Calculated properties

| Crystal | Functional | Remark | Result |
|---|---|---|---|
| one NH3 molecule on free-standing monolayer 1H-MoS2, vacancy of one Mo plus all six S neighbours | rev-vdW-DF2 on r2SCAN+rVV10 geometries | r2SCAN+rVV10 missed its lab check on the few such cases measured; the empty opening is metastable; one such state, which may not be the lowest | energy relative to the free gas (chemisorbed) -1.39 eV |
| one He atom on free-standing monolayer 1H-MoS2 with a vacancy of one Mo and three of its S neighbours (cut from the upper face) | r2SCAN+rVV10 | r2SCAN+rVV10 missed its lab check on the few such cases measured; the defect has reconstructed, with an atom moved to another site | energy relative to the free gas (at the transition state for passing through) 2.04 eV; adsorption energy (in its physisorption well on the upper side, negative if bound) -0.020 eV; barrier to pass through the sheet from its physisorption well on the upper side 2.06 eV |